Simulation summary

DFT (PBEsol) gives ScSb2 (I4/mcm, no. 140) a ΔE_f of -0.59 eV/atom.
DFT (PBEsol) predicts that TiTaHfAl5 (P4/mmm, no. 123) has a ΔE_f of -0.36 eV/atom.